At the DFT-PBEsol level, cubic Al₂Np (space group Fd3̄m, #227) shows a PBEsol gap of the bands other than f, at the valence in the Hubbard-I limit of 0.0 eV.